Calculated properties

At the mTASK level, ordered Mg$_{0.5}$Zn$_{0.5}$PbTe$_{2}$ in P3m1 shows a CBM effective mass of 0.44 m_0.
According to SevenNet-l3i5 (machine-learned potential), CsRbO2 in C2/c has an E$_{f}$ of -1.00 eV atom⁻¹.
According to r2SCAN, TaMoRuCo4Rh in Amm2 has a calculated energy gap of 0.00 eV.
According to HSE06+D3(BJ), C2H18ZnN2O12S2 in P-1 (at 1 GPa) has a calculated energy gap of 7.35 eV.